Computed values

At the HSE level, an O vacancy near the interface of orthorhombic Hf0.5Zr0.5O2(100) on amorphous SiO2 (3.3 Å into the amorphous SiO2 from interface 2, at a site bonded to 2 Si) (remark: one site in one model; a metastable level; this method missed its lab check; includes rebonding) shows a vertical level above valence band of orthorhombic Hf0.5Zr0.5O2 (charge +1 to 0) of 3.13 eV, a Franck-Condon shift in the final state of the +1 → 0 charge transition of 2.33 eV and a mass-weighted structural difference between the equilibrium geometries in charge states +1 and 0 of 3.5 amu^½ Å.